Calculated properties

Formula & Symmetry & System & Functional & Energy of formation [eV per atom] & experiment \\
\hline
NiSr$_3$O$_5$ & Immm & - & r2SCAN+U & -2.33 & - \\
TiNiBaO$_4$ & P1 & - & r2SCAN+U & -2.76 & - \\
Pt2CrTe2 & R3m & - & r2SCAN & -0.14 & - \\
ZnHg$_2$O$_3$ & Pc & - & r2SCAN+rVV10 & -0.83 & - \\
GaBi$_2$AgO$_5$ & Pcca & - & r2SCAN+rVV10 & -1.25 & - \\
ScRh3O6 & C2/m & - & r2SCAN & -1.55 & - \\
V$_2$SrO$_4$Se$_2$ & P2$_1$ & - & r2SCAN & -2.21 & - \\
Fe$_2$BiSbO$_6$ & Cmc2$_1$ & - & r2SCAN & -1.47 & - \\
MnF$_2$ & Pa$\bar{3}$ & - & r2SCAN+U+rVV10 & -2.94 & MnF2 (P42/mnm): formation enthalpy = -189 kcal/mol, or -2.73 eV/atom (single crystal, 298 K) \\
Zr2TiN4 & Pnma & no spin & r2SCAN & -1.72 & - \\
Cd$_3$Sb$_2$S & P$\bar{6}$m2 & - & rev-vdW-DF2 & -0.08 & - \\
Cu$_2$Bi$_2$Se$_5$ & P$\bar{3}$m1 & - & HSE06+D3 & -0.27 & - \\
Al$_7$Co$_2$Fe$_5$ & P2/m & - & r2SCAN & -0.29 & - \\
GaAt$_3$ & C2/m & - & r2SCAN+rVV10 & -0.34 & - \\
PtPbSe & P2$_1$3 & - & r2SCAN+rVV10 & -0.46 & - \\
MgGeBi$_2$ & R$\bar{3}$m & - & r2SCAN+rVV10 & 0.11 & - \\